DFT results

Task: estimate the r2SCAN result for a Ga atom (bonded to 5 O; 2.71 Å from the defect) at interstitial H (charge -1; as a hydroxyl; nearest metals Ga at 2.6 Å, Ga at 2.6 Å, Ga at 2.7 Å, Ga at 2.8 Å and Ga at 3.0 Å) in amorphous In-Ga-O with In:Ga = 1:5 (remark: not checked against measurements; a learned potential made the glass; metals trap two of the electrons, and in HSE06 such forms are almost never as stable as charge +1; includes a lasting rearrangement of the glass; without the cell's charged background, about 0.2 eV higher per unit of positive charge; with the core hole its sign may differ).
Answer: initial-state Ga 1s core-level binding energy shift relative to the Ga average in the defect-free film -0.12 eV and ΔE_B(Ga 1s, initial state) with respect to the same site in the defect-free cell 0.30 eV